First-principles data

compound & method & remark & cross-layer diffusion barrier starting at the landing site [eV] \\
\hline
Pd adatom on free-standing 1H-TaS₂ monolayer with a Ta monovacancy & r2SCAN+rVV10 on rev-vdW-DF2 geometries & not checked against measurements; a trap on the path costs more to leave; leaving the opening costs more; noisy, as this method makes the sheet falsely magnetic & 0.18 \\